DFT (LDA) run on tetragonal CoNiSi₄ (110) surface [I4₁/amd, tetragonal], t_film = 3.8 Å finished: D(E) averaged from about 0.2 eV below to about 0.2 eV above EF = 0.501 states/eV per atom
DFT-PBEsol run on rutile VO₂ (001) surface, t_film = 5.6 Å finished: D(E) averaged from about 0.2 eV below to about 0.2 eV above EF = 0.490 states/eV per atom, degree of spin polarisation around EF = 93.28 %, largest local magnetic moment (spin contribution) = 0.808 μ_B
DFT-PBE run on B2 CoFe (110) surface, t_film = 11.9 Å finished: D(E) averaged from about 0.2 eV below to about 0.2 eV above EF = 0.585 states/eV per atom, degree of spin polarisation around EF = -50.20 %, largest local magnetic moment (spin contribution) = 2.919 μ_B
DFT (LDA) run on LiRuGa₂, (110) slab, thickness: approx. 11 Å finished: D(E) averaged from about 0.2 eV below to about 0.2 eV above EF = 0.463 states/eV per atom
DFT-PBEsol run on marcasite-type CuSe₂ (010) surface, t_film = 15.6 Å finished: D(E) averaged from about 0.2 eV below to about 0.2 eV above EF = 0.556 states/eV per atom
DFT-PBE run on HfZrSi2 [P21/m], (010) surface, 3.8 Å film finished: D(E) averaged from about 0.2 eV below to about 0.2 eV above EF = 0.631 states/eV per atom
PBE+D2 run on InAl6 [C2/m], (100) surface, 14.2 Å film finished: D(E) averaged from about 0.2 eV below to about 0.2 eV above EF = 0.440 states/eV per atom
DFT-PBEsol run on cubic LiZn [Pm-3m, cubic] finished: D(E) averaged from about 0.2 eV below to about 0.2 eV above EF = 0.304 states/eV per atom, average Fermi velocity = 10.50 10⁵ m/s
DFT-PBE run on trigonal Si₃CGe₂ (11-20) surface [P3m1, trigonal], t_film = 5.4 Å finished: D(E) averaged from about 0.2 eV below to about 0.2 eV above EF = 0.410 states/eV per atom
DFT-PBE run on orthorhombic Ga₃NAs₂ [Imm2, orthorhombic] finished: D(E) averaged from about 0.2 eV below to about 0.2 eV above EF = 0.034 states/eV per atom
RPBE run on cubic LaAu (110) surface [Pm-3m, cubic], t_film = 21.0 Å finished: D(E) averaged from about 0.2 eV below to about 0.2 eV above EF = 0.924 states/eV per atom
DFT-r2SCAN run on hexagonal Ti₂GaAs₃ [P-6m2, hexagonal] finished: D(E) averaged from about 0.2 eV below to about 0.2 eV above EF = 0.330 states/eV per atom